Computed values

When a free-standing (111) slab of monoclinic (P21/c) Hf$_{0.5}$Zr$_{0.5}$O$_{2}$ with 3 cation layers (cations ordered in alternating Hf and Zr planes, 4 H$_{2}$O per surface, in-plane cell area 49 Å²) is calculated with r²SCAN on r²SCAN+rVV10 geometries (remark: not checked against measurements), the total energy referenced to the bulk monoclinic (P21/c) crystal and isolated H$_{2}$O molecules at T = 0 K is -101.0 meV per cation.

When a free-standing (-101) film of 8 cation layers cut from monoclinic (P21/c) HfO2 (with 5 H2O taken up on each face per 35 Å² cell) is calculated with r²SCAN on r²SCAN+rVV10 geometries (remark: not checked against measurements), the total energy referenced to the bulk monoclinic (P21/c) crystal and isolated H$_{2}$O molecules at T = 0 K is -229.7 meV per cation.

We ran LDA on r²SCAN+rVV10 geometries on a free-standing (110) slab of tetragonal (P42/nmc) ZrO$_{2}$ with 8 cation layers (H$_{2}$O adsorbed on both surfaces at 2 per 26 Å² each, indexed to lattice parameters 3.6, 3.6 and 5.2 Å) (remark: not checked against measurements) and found that its total energy referenced to the bulk monoclinic (P21/c) crystal and isolated H$_{2}$O molecules at T = 0 K is -74.7 meV per cation and its energy of the parent bulk crystal relative to the bulk monoclinic (P21/c) phase is 54.7 meV per cation.